Computed values

With rev-vdW-DF2//r2SCAN+rVV10, we obtain for the reaction O-H* + Ru(EtCp)2 → O-Ru(EtCp)* + EtCpH (Ru(EtCp)2 = bis(ethylcyclopentadienyl)ruthenium) at a full inhibitor layer of hexamethyldisilazane (bound by SiMe3(NHSiMe3) + H* → SiC3H9* + SiC3H11N; 2.8 per nm²) on a-SiO<sub>2</sub> with an OH site density of 4.1 sites/nm² (1.45 nm² periodic slab model) (remark: not checked against measurements; from a constrained structure, not a true saddle; one patch of a glass that a learned potential made; the slab has a lower form) a transition-state energy (relative to the separated reactants) of 5.01 eV and an activation barrier (from the adsorbed state) of 5.49 eV. Calculations on the reaction N-H* + Ru(EtCp)2 → N-Ru(EtCp)* + EtCpH (Ru(EtCp)2 = bis(ethylcyclopentadienyl)ruthenium) at a full inhibitor layer of benzotriazole (bound by benzotriazole + NH2* → C6H4N3* + NH3; 3.4 per nm²) on NH<sub>2</sub>/NH-terminated amorphous Si<sub>3</sub>N<sub>4</sub> (4.3 NH<sub>2</sub>/nm², 4.3 NH/nm²) (1.16 nm² periodic slab model) with HSE06-D3(BJ)//r2SCAN+rVV10 (remark: not checked against measurements; a structure isn't fully relaxed; from a constrained structure, not a true saddle; its edge-sharing tetrahedra may be unusually reactive; one patch of a glass that a learned potential made; the slab has a lower form) yield a transition-state energy (relative to the separated reactants) of 6.07 eV, an activation barrier (from the adsorbed state) of 6.81 eV and a shift of the transition-state energy by the inhibitor (inhibited less uninhibited surface, each at its best site) of 4.39 eV. Calculations on the reaction CoCp(CO)2 → Co(C5H5)(CO)* + CO* (CoCp(CO)2 = dicarbonyl(cyclopentadienyl)cobalt) at a full inhibitor layer of acetylacetone (enol) (bound by Hacac → C5H7O2* + ½ H2; 2.5 per nm²) on clean (0001) facet of Ru (1.57 nm² periodic slab model) with optB88-vdW//r2SCAN+rVV10 (remark: not checked against measurements; its electronic state is in doubt; the inhibitors move aside, over an unknown barrier; the top may be a constrained point on the way into the layer) yield a transition-state energy (relative to the separated reactants) of 0.07 eV.